- BeCSnTe [I2_12_12_1], at 1.5 GPa: DFT (r2SCAN) a 5.130 Å, b 5.198 Å, cell length c 11.44 Å, crystal density 5.819 g/cm³, average distance from each atom to its closest neighbor 2.146 Å, d_min(Te–first shell) 2.641 Å
- BiGeSbTe4, 2D slab: DFT (PBEsol) a 4.220 Å, average distance from each atom to its closest neighbor 2.966 Å, thickness d from the bottommost to the topmost atom 11.01 Å
- AlBNP [P3m1], at 5 GPa: DFT (PBE) a 3.143 Å, cell length c 5.281 Å, crystal density 3.042 g/cm³, average distance from each atom to its closest neighbor 1.763 Å, Al-site bond length averaged over the 3 nearest neighbours 1.897 Å
- Al7MoPt3W [P312]: DFT (PBE) a 4.976 Å, cell length c 8.549 Å, crystal density 9.544 g/cm³, average distance from each atom to its closest neighbor 2.692 Å
- Hf2N7Ti2Zr3 [C2/m], -1% uniaxial strain along [001]: DFT (PBEsol) a 10.48 Å, b 3.154 Å, cell length c 9.342 Å, crystal density 8.913 g/cm³, average distance from each atom to its closest neighbor 2.168 Å, d_min(Zr–first shell) 2.238 Å
- MgO3Zn2 [P-3m1]: DFT (PBEsol) a 3.012 Å, cell length c 7.343 Å, crystal density 5.846 g/cm³, average distance from each atom to its closest neighbor 2.119 Å, d_min(Zn–first shell) 2.134 Å, longest center-to-vertex distance in the Zn coordination polyhedron 2.142 Å
- Ga2TeSe [P-3m1], +1.5% uniaxial strain along [1-100]: PBE+D3(BJ) a 3.975 Å, cell length c 16.20 Å, crystal density 5.231 g/cm³, average distance from each atom to its closest neighbor 2.519 Å, d_min(Se–first shell) 2.529 Å, longest center-to-vertex distance in the Se coordination polyhedron 2.544 Å
- Al3As2P [P3m1]: DFT (PBEsol) a 3.967 Å, cell length c 9.718 Å, crystal density 3.282 g/cm³, average distance from each atom to its closest neighbor 2.412 Å, d_min(As–first shell) 2.441 Å, longest center-to-vertex distance in the As coordination polyhedron 2.458 Å
- Cu2GaInO4 [Pnnm], +2% biaxial strain in the (100) plane: DFT (PBE) a 5.456 Å, b 11.84 Å, cell length c 3.250 Å, crystal density 5.945 g/cm³, average distance from each atom to its closest neighbor 1.942 Å, d_min(Cu–first shell) 1.887 Å
- Ba4CaO15V5 [P4/m]: PBE+U a 8.845 Å, cell length c 4.018 Å
- AsFPSb2 [C2/m], +2% biaxial strain in the (001) plane: PBE+D3(BJ) a 11.11 Å, b 3.996 Å, cell length c 11.18 Å, crystal density 5.500 g/cm³, average distance from each atom to its closest neighbor 2.378 Å, d_min(As–first shell) 2.482 Å
- As2CdHfO8 [I-4m2], -0.8% biaxial strain in the (001) plane: DFT (PBEsol) a 6.826 Å, cell length c 6.198 Å, crystal density 6.541 g/cm³, average distance from each atom to its closest neighbor 1.787 Å, d_min(O–first shell) 1.707 Å, longest center-to-vertex distance in the O coordination polyhedron 1.712 Å